The (311) surface of PdAl2 in Fm-3m, cubic (5.3 Å film) was studied in r2SCAN, where its average nearest-neighbor distance equals 2.476 angstrom, its slab thickness d between the centres of the outermost atoms equals 4.153 angstrom and its minimum nearest-neighbour distance equals 2.442 angstrom.
The (11-20) surface of B2AsSb in P3m1, trigonal (3.6 Å film) was studied in LAK (remark: doubtful: it includes the strain energy of another functional's geometry), where its surface formation energy equals 0.81 J/m2.
The (100) surface of Li3PSe4 in I-42m, tetragonal (6.0 Å film) was studied in HSE06, where its theoretical band-gap energy equals 2.85 eV.
The (11-20) surface of NaTiAsCl in R3m, rhombohedral (5.2 Å film) was studied in PET-MAD-S 1.6 (machine-learned potential), where its surface formation energy equals 0.37 J/m2.
BAl4As3Sb2 in Cm, monoclinic was studied in PET-OMAD-S (machine-learned potential), where its mean atomic volume equals 23.4 Å³/atom.
Experiment gives Si0.5Ge0.5 (alloy, amorphous) an optical gap of 1.43 eV (film, hydrogenated a-Si,Ge:H, about 50 at.% Ge, magnetron sputtered, Tauc plot). Within HSEsol, zinc-blende SiGe is found to have a theoretical band-gap energy of 1.07 eV.
The (100) surface of In2S2Se in C2, monoclinic (9.9 Å film) was studied in r2SCAN+D3(BJ), where its conduction band minimum below the vacuum level equals 4.94 eV.
A neutral Cu vacancy defect (Va(Cu)) in sulvanite-type Cu3VSe4 (32-atom cell, from the pure elements) was studied in r2SCAN, where its formation energy equals 1.08 eV.
The (100) surface of HfTiO4 in Pmn21 (5.8 Å film) was studied in PBEsol, where its conduction band minimum below the vacuum level equals 3.45 eV.
monoclinic RbTaO3 was studied in PBEsol, where its theoretical band-gap energy equals 3.55 eV.
Within PBEsol, a neutral Nb-on-Ta antisite (Nb(Ta)) (site 1 of 3) in Ta5NbN6 in Pmm2, orthorhombic (24-atom cell) is found to have a density of states within about 0.4 eV of the Fermi energy of 0.098 states/eV per atom.
In the lab, Al0.5In0.5N (alloy, wurtzite, P63mc) shows an optical gap of 2.56 eV (film, sputtered on sapphire, degenerate n-type 10^20-10^21 cm-3, Burstein-Moss shifted). Within PBE+D3(BJ), InAlN2 in P3m1 is found to have a theoretical largest eigenvalue gap in the neighborhood of the Fermi level of 0.363 eV and a theoretical HOMO-LUMO energy gap ΔEHL of 0.363 eV.